* AuCuSn (Imm2): DFT-PBEsol average volume per atom 19 Å³/atom
* BaSr2CaZn (P4/mmm): DFT-PBEsol average volume per atom 45 Å³/atom
* ordered PtBr2.5Cl0.5I (Cm, No. 8): PET-OMAD-S+D3(BJ) (machine-learned potential) average volume per atom 25 Å³/atom
* In2Al2Te3S3 (Cm): r2SCAN+rVV10 average volume per atom 28 Å³/atom